With r2SCAN, we obtain for hexagonal Ba2Mg12Zn7 in P-6, no. 174 a calculated band gap of 0.0 eV.

With r2SCAN+U, we obtain for MgInUCl6 in P-31c a calculated band gap of 2.5 eV.

With r2SCAN, we obtain for monoclinic CsRbCN2 in Cm, no. 8 a calculated band gap of 3.3 eV.

With r2SCAN, we obtain for La6Al7 in R-3m a calculated band gap of 0.0 eV.

Calculations on cubic Sr4YTi3O12 in Im-3m, no. 229 with HSE06 yield a calculated band gap of 0.0 eV.

Calculations on triclinic Cr8O21 in P-1, no. 2 with HSE06 yield a calculated band gap of 2.6 eV.

With HSE06, we obtain for trigonal TlCaIO6 in P-31c, no. 163 a calculated band gap of 3.3 eV.

Calculations on cubic LiHoAuAl in F-43m, no. 216 with HSE06 (remark: 4f levels left out) yield a calculated band gap of 0.5 eV.